First-principles data

Compound & Space group & System & Method & Result \\
\hline
Sr8CrSn7O24 & P-1 & (01-1) surface & r²SCAN & surface energy σ 1.39 J m-2 \\
LiBaSb & P6$_3$/mmc & - & HSE & calculated energy gap 1.26 eV \\
Al$_3$Se$_2$S & C2/m & - & HSE & calculated energy gap 2.52 eV \\
NaAgMoO$_4$ & Imma & - & r²SCAN & modulus of elasticity in shear 22 GPa; elastic modulus (E) 59 GPa \\